| Formula | Case | Theory | Remark | Result |
|---|---|---|---|---|
| HfO2 in the tetragonal P42/nmc phase | εxx = εyy = -3% referred to the polar phase's (001) plane, this phase's own lowest-energy orientation | LDA | the same calculation in r2SCAN+rVV10 missed its lab check | mean static permittivity (at fixed strain) 42.2; static permittivity normal to the film (at fixed strain, with its fourfold axis along the film's normal) 17.6; lowest principal static permittivity (at fixed strain) 17.6; middle principal static permittivity (at fixed strain) 47.5; highest principal static permittivity (at fixed strain) 61.5 |
| RP Sr3Zr2O7 | (001) film at +2% biaxial strain, space group Cmc21, the ideal Ruddlesden-Popper cell's axes a ≤ b, single domain at 0 K and fixed strain | r2SCAN+rVV10 with PBEsol's Born charges and ε∞ | not checked against measurements; the cell is polar, so this may be a frozen ferroelectric's response | mean static permittivity 32.8; static permittivity normal to the film 17.1; static permittivity along a 40.7; static permittivity along b 40.7; static permittivity along c 17.1 |